Computed values

| Compound | Space group | System | Method | Result |
|---|---|---|---|---|
| rhombohedral Ga₅P₃As₂ | #160 | under uniaxial strain of -4.5% in the [11̄00] direction, other dimensions fixed | PBE | mean distance to the nearest neighbour 2.363 Å; shortest distance from P to its first shell of neighbours 2.348 Å; longest distance from P to its first shell of neighbours 2.381 Å |
| La2CoAlO6 | P4/mmm | +2% biaxial strain in the (100) plane, other dimensions held | PBE | mean distance to the nearest neighbour 2.082 Å; shortest distance from Al to its first shell of neighbours 1.918 Å; longest distance from Al to its first shell of neighbours 1.950 Å |
| orthorhombic cadmium selenite | #62 | at the lattice parameters of CdSnO₃ | PBEsol | mean distance to the nearest neighbour 2.096 Å; mean distance from the Se site to its 6 nearest neighbours 2.063 Å |
| hexagonal GST-225 | - | -2.4% (0001) biaxial strain, out-of-plane dimension fixed | rVV10 | mean distance to the nearest neighbour 3.003 Å; shortest distance from Te to its first shell of neighbours 2.988 Å; longest distance from Te to its first shell of neighbours 3.211 Å |
| rhombohedral V₂Ag₄GaSi | #166 | at the lattice parameters of Mn₂Ag₄GaSi | PBE | mean distance to the nearest neighbour 2.762 Å; mean distance from the V site to its 8 nearest neighbours 2.773 Å |
| Sn₂PtS₂Se₄ | - | freestanding sheet, biaxial in-plane strain ε = +3.2% | PBEsol | mean distance to the nearest neighbour 2.552 Å; height between the outermost atoms 3.109 Å; shortest distance from Sn to its first shell of neighbours 2.592 Å; longest distance from Sn to its first shell of neighbours 2.743 Å |
| monoclinic PbCd₅S₃Se₃ | #8 | [100], [010] shear strain component = +2.25% | PBEsol | mean distance to the nearest neighbour 2.570 Å; shortest distance from Pb to its first shell of neighbours 2.724 Å; longest distance from Pb to its first shell of neighbours 2.919 Å |
| hexagonal MoReS₂Se₂ | #187 | +1.6% (0001) biaxial strain, out-of-plane dimension fixed | PBE+D3(BJ) | mean distance to the nearest neighbour 2.475 Å; shortest distance from Se to its first shell of neighbours 2.535 Å; longest distance from Se to its first shell of neighbours 2.535 Å |
| K4AgAuSbAs | Cm | +1.5% biaxial strain in the (001) plane, other dimensions held | PBEsol | mean distance to the nearest neighbour 3.006 Å; shortest distance from Ag to its first shell of neighbours 2.531 Å; longest distance from Ag to its first shell of neighbours 2.675 Å |
| monoclinic In₃AlN₄ | #6 | +3% (001) biaxial strain, out-of-plane dimension fixed | r2SCAN | mean distance to the nearest neighbour 2.059 Å; shortest distance from N to its first shell of neighbours 1.927 Å; longest distance from N to its first shell of neighbours 2.267 Å |
| orthorhombic Cs₂Sn₂Cl₃Br₃ | #25 | +2.4% (001) biaxial strain, out-of-plane dimension fixed | r2SCAN | mean distance to the nearest neighbour 2.950 Å; shortest distance from Br to its first shell of neighbours 2.754 Å; longest distance from Br to its first shell of neighbours 3.212 Å |
| tetragonal Ba₂BiTaO₆ | #123 | at the lattice parameters of Pb₂BiTaO₆ | r2SCAN | mean distance to the nearest neighbour 2.231 Å; mean distance from the Ba site to its 12 nearest neighbours 3.002 Å |